Calculated properties

With HSE06 band edges on the r2SCAN+rVV10 line-up, we obtain for a shorted capacitor of polar (Pca21) Hf0.5Zr0.5O2 (001) between W(110) electrodes (8 cation planes thick, ordered alloy, bcc W strained to fit the film, abrupt single-domain model, polarization counted from cubic fluorite, with 1/2 O added and 1/2 H added for each outermost cation at its top interface, polarized away from the top interface) (remark: this method missed its lab check) an electron Schottky barrier height with polarization pointing away from the interface of 2.11 eV, an n-type SBH (polarization into the interface) of 2.31 eV, a hole Schottky barrier height with polarization pointing away from the interface of 3.66 eV and a hole Schottky barrier height with polarization pointing toward the interface of 3.45 eV.